Calculated properties

Task: estimate the r2SCAN meta-GGA result for K<sub>4</sub>P<sub>2</sub>S<sub>6</sub>·4H<sub>2</sub>O (P2<sub>1</sub>/c).
Answer: bulk modulus 21 GPa

Q: What does r²SCAN+rVV10 give for In<sub>2</sub>SiS<sub>3</sub> (P-1)?
A: The bulk modulus is 18 GPa.

Q: What does r2SCAN meta-GGA give for Y4Rh3Ag (P4/mmm)?
A: The bulk modulus is 100 GPa.

Q: What does r²SCAN+rVV10 give for Cs<sub>2</sub>Li<sub>2</sub>PaTe<sub>4</sub> (C2/m)?
A: The bulk modulus is 25 GPa.